DFT results

Task: estimate the r2SCAN+rVV10 result for an isolated sheet of Bi₃SbTe₆ [#6] (2 layers).
Answer: cleaving energy 0.3 J m⁻²